Sc2TeS (R3m) was studied in r²SCAN+rVV10, where its atomic volume equals 20.9 A^3/atom.